Q: What does DFT-r2SCAN give for platinum on the aluminum site (Pt_Al) in sapphire (aluminum oxide) (charge state -3, Pt relaxed off-center)?
A: The Pt off-site displacement Δr is 0.98 angstrom.